{"formula": "Ru(acac)2(CO)2/CH3CH(CH3)OH thermal ALD process for Ru on Ru(0001)", "case": "doses: 10 Pa for 2 s then 100 Pa for 10 s, with 5 s purges, acac: acetylacetonate", "xc": "a mean-field microkinetic model on RPBE//rev-vdW-DF2 (worse than guessing on published processes)", "remark": "this model missed its lab check; the model has no sink for the precursor's carbon, so any that stays limits growth; no growth of Ru; that may be false, as this functional puts deposition too far uphill", "net Ru gain per ALD cycle at a substrate temperature of 100 °C [atoms/nm²]": 0.00, "net Ru gain per ALD cycle at a substrate temperature of 200 °C [atoms/nm²]": 0.00, "net Ru gain per ALD cycle at a substrate temperature of 300 °C [atoms/nm²]": 0.00, "net Ru gain per ALD cycle at a substrate temperature of 400 °C [atoms/nm²]": 0.00}